Calculated properties

We ran r²SCAN50 on 3R-MoS2 in R3m (+3% shear strain between [1-100] and [0001]) and found that its computed smallest direct gap is 4.538 eV.